Calculated properties

rev-vdW-DF2 predicts that the band of the bend of CH bonded to two C (mixed with the C-C stretch of CH bonded to two C; O-C stretch of CH3 bonded to O; the 3rd highest in wavenumber of 8 such; one mode per cell) at the reacting site after the step O-H* + SiPh(OMe)3 → O-SiPh(OMe)2* + MeOH on hydroxylated (101) face of α-cristobalite SiO₂ with 4.9 OH nm⁻² present as single silanols (1.6 nm² cell) (remark: such values missed their lab check in r2SCAN+rVV10; the product may have lower forms) has a wave number (harmonic) of 1067 cm-1.